According to HSE06, Pt_Co (next to 4 Co, 4 Ru and 4 Ta) in Ta2Ru3Co3 in P-4m2, #115 (substitution level 1/12) has a density of states within about 0.4 eV of the Fermi level of 0.578 states/eV per atom.

According to SCAN+rVV10, UWC2 in Pnma, #62 (remark: doubtful: it includes the strain energy of another functional's geometry) has a formation energy of -0.26 eV/atom.

According to r2SCAN, a (001) film of SrPd5Bi2 (about 12 Å thick (on the ordered crystal's own axes)) has a work function of 4.32 eV.

At the MACE-MPA-0 (machine-learned potential) level, Ru_Ir (site 2 of 3) in Sc3Ir2Ni in P-3m1, #164 (substitution level 1/12) shows a substitution energy of 0.68 eV.

At the MS0 level, V_Pd^0 (site 6 of 7) in PtPd14Bi in Amm2, #38 (32-atom simulation cell, with respect to the elemental phases) (remark: doubtful: it includes the strain energy of another functional's geometry) shows a formation energy of 0.75 eV.

At the r²SCAN+rVV10 level, ZrGeO4 in P21/c (remark: doubtful: it includes the strain energy of another functional's geometry) shows a formation energy of -2.78 eV/atom.

According to HISS, Zr3IrGa5(10-10) surface in P-62m, #189 (d_slab = 23.0 Å) (remark: doubtful: it includes the strain energy of another functional's geometry) has a surface energy of 1.61 J/m2.

According to PBEsol, RbK7H2Cl2Br4 in Cm, #8 (remark: doubtful) has an electron effective mass of 0.76 m_e.

At the r2SCAN level, Rh_Ir (next to 12 Ir) in Ir3Cu in P4/mmm, #123 (4.17% Rh substitution) shows a lattice constant a of 2.715 Å, a lattice constant c of 7.378 Å, a mean distance from the doped site to its 12 nearest neighbours of 2.691 Å and a change in volume per atom of -0.119 %.

At the rVV10 level, As_S in LaSAt in R-3m, #166 (substitution level 1/8) shows a substitution energy of 3.33 eV.

At the r2SCAN level, Nb_Mo^0 in TaNb2Mo2Si10 in Fmmm, #69 (45 atoms per supercell) shows a mean outward shift of the defect site's first shell of neighbours of 0.026 Å and a largest shift of a host atom of 0.037 Å.

According to HSE06, ZrAg4(110) surface in I4/m, #87 (d_slab = 9.2 Å) has a computed band gap of 0.00 eV.

At the r²SCAN+D3(BJ) level, In_Te in hexagonal GaTe in P6_3/mmc, #194 (substitution level 1/16) shows a substitution energy of 2.35 eV.

At the vdW-DF-cx level, SiSTe in P2_1/c, #14 shows a hole mass (harmonic mean over directions) of 1.634 m_e.

At the r2SCAN level, Pt6Ni2Al(100) surface in C2/m, #12 (d_slab = 8.1 Å) shows a mean distance to the nearest neighbour of 2.562 Å, a distance between the film's outermost nuclei of 6.696 Å and a shortest distance between two atoms of 2.485 Å.

At the HSE06 level, TiSbP3 in Pm shows a transverse speed of sound in a polycrystal of 2.725 km/s and an elastic Debye temperature of 343.7 K.

At the SevenNet-0 (machine-learned potential) level, Mn substituting for Al in Pd2Al in Pnma (1 in 8) shows a substitution energy of 1.88 eV.

According to PBEsol, Ir5Pt(101) surface in P4/mmm, #123 (d_slab = 10.6 Å) has a surface energy of 2.90 J/m2.

According to r2SCAN, Zn_Si (4-fold site) in Mo2CoNiSi2 in R3m, #160 (substitution level 1/8) has a density of states within about 0.4 eV of the Fermi level of 1.078 states/eV per atom.

At the HSEsol level, the (110) surface of Sr2MgSb2 in Cmc21 (9.2 Å film) shows a computed band gap of 1.21 eV.

According to HISS, V_C^0 in a sheet of CBiO3 (40 atoms per supercell) (remark: doubtful) has an electron affinity of 5.17 eV.

At the HSE06 level, Br_I (next to 2 In, 1 Na and 3 Rb) in Rb2NaInI4 in P2/m, #10 (substitution level 1/16) shows a computed widest gap near the Fermi level of 3.507 eV and a computed gap between filled and empty levels of 3.507 eV.

At the r²SCAN+rVV10 level, Ag2Co2TeO6 in C2/m, #12 shows a largest spin moment on one atom of 2.668 μB.

According to PBEsol+DMFT, TaRh2Al in P4/mmm, #123 has a largest lasting moment of a d shell in the paramagnet of 0.060 μB, a largest instantaneous moment of a d shell of 1.184 μB and a mass enhancement of the quasiparticles of 1.041.